rutile-type MgH<sub>2</sub>; HSE06; total magnetic moment per atom: 0.00 μ_B/atom
Al1 B6 V2 (P6/mmm, hexagonal); r2SCAN; total magnetic moment per atom: 0.00 μ_B/atom